Ni2V3 (space group I4/mmm) | DFT-PBEsol | density of states within about 0.2 eV of the Fermi level 0.913 states/eV per atom | elastic constant C11 384.2 GPa | elastic constant C12 120.6 GPa | elastic constant C13 148.5 GPa | elastic constant C33 388.6 GPa | elastic constant C44 106.2 GPa
GaInSc2O6 (space group P-3m1), -3% uniaxial strain parallel to [0001] | DFT-PBEsol | lowest optical phonon at the zone centre (negative if imaginary) 71.28 cm⁻¹
In3Ga4P6As (space group R3m) | DFT (r2SCAN) | hole mass (harmonic mean over directions) 0.211 m_e
AuRbSeS (space group Pmc2_1) | r²SCAN+rVV10 (remark: doubtful: it includes the strain energy of another functional's geometry) | formation energy -0.72 eV per atom
Li4CuNF2 (space group Immm) | DFT (r2SCAN) | volume 11.8 Å³ per atom
AgCo3La2Si4 (space group C222) | DFT-PBEsol | bulk modulus 125 GPa
Nb2Mg2O7 (space group C2/m) | DFT (LDA) | calculated band gap 3.05 eV
Zn3AuLa (space group I4mm), in the SrAuZn3 lattice | DFT-PBEsol | density of states within about 0.2 eV of the Fermi level 0.720 states/eV per atom | Drude plasma energy (mean over directions) 5.223 eV | Drude plasma energy (in the basal plane) 5.545 eV | Drude plasma energy (along c) 4.509 eV | resistivity times mean free path, ρλ (mean over directions) 10.23 10⁻¹⁶ Ω m² | resistivity times mean free path, ρλ (in the basal plane) 8.760 10⁻¹⁶ Ω m²
CrTa3 (space group Immm) | MACE-MPA-0 (machine-learned potential) | lowest optical phonon at the zone centre (negative if imaginary) 110.5 cm⁻¹
Bi2GaInS2 (space group Cm), [001]–[010] shear strain: +3.38% | HSE06+D3(BJ) | calculated band gap 0.74 eV
AgLi5H4At2 (space group C222) | r²SCAN+D3(BJ)-ATM | hole mass (harmonic mean over directions) 0.464 m_e
RuLiF6 (space group P312), +2.4% (0001) biaxial strain | hybrid DFT (HSE06) | net magnetic moment 0.38 μB per atom
alpha-rubidium telluride | SCAN+rVV10 | formation energy -1.15 eV per atom
ordered In0.75Ga0.25P (space group Pmm2) | hybrid DFT (HSE06) | lattice constant a 4.089 Å | lattice constant b 8.193 Å | lattice constant c 5.798 Å | density 4.600 g/cm³ | mean distance to the nearest neighbour 2.464 Å | mean distance from P to its 4 nearest neighbours 2.509 Å
Ag2CaSeTe (space group P3m1) | PET-OMAD-S (machine-learned potential) | bulk modulus 51 GPa
Al2Se2ClBr (space group Cm) | TASK (remark: doubtful) | hole mass (harmonic mean over directions) 1.255 m_e